monoclinic zirconium oxide, H interstitial adjacent to a H interstitial (H(i)–H(i)), charge -1, spin 1/2, about C1 symmetry, nucleus: Zr with 7 O at 2.05 to 2.28 Å, 5.72 Å from the atom with the most spin by HSE06 (remark: hardly checked against measurements for such a metal; this charge is never the stable one; much of the isotropic part may be the PAW potential's error; the isotropic part is numerically unsure by about 3 MHz; the orbital term is left out, and may be large; the isotropic part lacks core polarization) → ⁹¹Zr principal hyperfine coupling constant of smallest magnitude -5.09 MHz, A(⁹¹Zr) principal value (middle in magnitude) -5.87 MHz, ⁹¹Zr hyperfine interaction tensor eigenvalue of greatest magnitude -6.19 MHz